Within DD-PBE0 on HSE06 geometries, the Mg-Ca pair (Mg_Al–Ca_Al) in sapphire (alumina) (charge -1, spin 1/2, about C1 symmetry, nucleus: O with 2 Al at 1.85 to 1.92 Å, 1 Mg at 1.99 Å and 1 Ca at 2.12 Å, with the most spin) is found to have an isotropic ¹⁷O HFCC of -77.4 MHz, an anisotropic part b of the ¹⁷O hyperfine interaction (A∥ = a_iso + 2b) of -84.5 MHz, an oxygen-17 quadrupole coupling constant (QCC) of -8.82 MHz and a Voronoi atomic spin population ρ of 0.513 electrons. A Br atom occupying an O lattice site (Br_O) in baddeleyite-type hafnium oxide (charge +2, spin 1/2, on the O site with 3 Hf at a mean 2.08 Å, about C1 symmetry, nucleus: O with 3 Hf at 2.04 to 2.15 Å, 2.64 Å from the atom with the most spin) was studied in PBEsol on HSE06 geometries (remark: this charge is never the stable one), where its isotropic ¹⁷O HFCC equals -5.75 MHz, its anisotropic part b of the ¹⁷O hyperfine interaction (A∥ = a_iso + 2b) equals -7.31 MHz, its oxygen-17 quadrupole coupling constant (QCC) equals -0.73 MHz and its Voronoi atomic spin population ρ equals 0.046 electrons.